Simulation summary

Y-Mg-Hf compound YMg14Hf in Amm2, orthorhombic
functional: r²SCAN
electrons per atom (filled shells, Y 4d): 2.9
band centre from the Fermi level (filled shells, Y 4d): -1.35 eV
electrons per atom (filled shells, Hf 5d): 3.7
band centre from the Fermi level (filled shells, Hf 5d): -1.16 eV

VC10O6N3H8 in C2, monoclinic
functional: r2SCAN+rVV10
electrons per atom (filled shells, N 2p): 3.6
band centre from the valence band top (filled shells, N 2p): -5.51 eV
electrons per atom (filled shells, H 1s): 0.6
band centre from the valence band top (filled shells, H 1s): -6.34 eV

Ta-Nb-Al compound TaNb12Al3 in Pmmm, orthorhombic
functional: r²SCAN
electrons per atom (filled shells, Ta 5d): 3.9
band centre from the Fermi level (filled shells, Ta 5d): -1.83 eV
electrons per atom (filled shells, Nb 4d): 4.3
band centre from the Fermi level (filled shells, Nb 4d): -1.81 eV
electrons per atom (filled shells, Al 3p): 2.3
band centre from the Fermi level (filled shells, Al 3p): -2.41 eV

BaZnInGa2 in Imm2
functional: r²SCAN
electrons per atom (filled shells, Ba 5p): 5.9
band centre from the Fermi level (filled shells, Ba 5p): -13.57 eV
electrons per atom (filled shells, Zn 3d): 10
band centre from the Fermi level (filled shells, Zn 3d): -7.45 eV
electrons per atom (filled shells, In 5s): 1.3
band centre from the Fermi level (filled shells, In 5s): -5.43 eV

Au1 O1 Sc1 Se1 in P2221, orthorhombic
functional: r²SCAN
electrons per atom (filled shells, Au 5d): 9.6
band centre from the valence band top (filled shells, Au 5d): -3.25 eV
electrons per atom (filled shells, Sc 3d): 1.3
band centre from the valence band top (filled shells, Sc 3d): -4.19 eV
electrons per atom (filled shells, O 2p): 5.0
band centre from the valence band top (filled shells, O 2p): -4.58 eV

Y-Cu-Ga compound Y3Cu4Ga2 in C2/m, monoclinic
functional: r²SCAN
electrons per atom (filled shells, Y 4d): 2.1
band centre from the Fermi level (filled shells, Y 4d): -2.20 eV
electrons per atom (filled shells, Cu 3d): 9.7
band centre from the Fermi level (filled shells, Cu 3d): -3.15 eV
electrons per atom (filled shells, Ga 4s): 1.3
band centre from the Fermi level (filled shells, Ga 4s): -6.44 eV

Na3Au(S2O3)2·2H2O in P21/c, monoclinic
functional: r²SCAN
electrons per atom (filled shells, O 2p): 4.9
band centre from the valence band top (filled shells, O 2p): -3.99 eV

V-Cr-Pd compound V3Cr2Pd in P4/mmm, tetragonal
functional: r²SCAN
electrons per atom (filled shells, V 3d): 3.9
band centre from the Fermi level (filled shells, V 3d): -1.80 eV
electrons per atom (filled shells, Cr 3d): 5.2
band centre from the Fermi level (filled shells, Cr 3d): -1.86 eV
electrons per atom (filled shells, Pd 4d): 9.2
band centre from the Fermi level (filled shells, Pd 4d): -4.09 eV

lanthanum tantalum oxide (LaTaO4) in Cmc21, orthorhombic
functional: r²SCAN
electrons per atom (filled shells, La 5d): 1.0
band centre from the valence band top (filled shells, La 5d): -2.46 eV
electrons per atom (filled shells, La 4f): 0.2
band centre from the valence band top (filled shells, La 4f): -1.32 eV
electrons per atom (filled shells, Ta 5d): 2.3
band centre from the valence band top (filled shells, Ta 5d): -3.48 eV

F1 Na2 Ni1 O4 P1 in P21/c, monoclinic
functional: r2SCAN+U
electrons per atom (filled shells, Ni 3d): 8.2
band centre from the valence band top (filled shells, Ni 3d): -2.37 eV
electrons per atom (filled shells, P 3p): 1.1
band centre from the valence band top (filled shells, P 3p): -4.98 eV
electrons per atom (filled shells, O 2p): 5.1
band centre from the valence band top (filled shells, O 2p): -2.78 eV

C1 Co2 La1 Si1 in Cmcm, orthorhombic
functional: r²SCAN
electrons per atom (filled shells, La 5d): 2.3
electrons per atom (filled shells, La 4f): 0.2
band centre from the Fermi level (filled shells, La 4f): -2.38 eV
electrons per atom (filled shells, Co 3d): 7.8
band centre from the Fermi level (filled shells, Co 3d): -2.15 eV
electrons per atom (filled shells, Si 3p): 3.0

Na2SbO(OH)5 in P-1
functional: r²SCAN
electrons per atom (filled shells, Sb 5s): 0.8
band centre from the valence band top (filled shells, Sb 5s): -8.11 eV
electrons per atom (filled shells, Sb 5p): 1.2
band centre from the valence band top (filled shells, Sb 5p): -4.56 eV
electrons per atom (filled shells, O 2p): 5.1
band centre from the valence band top (filled shells, O 2p): -2.26 eV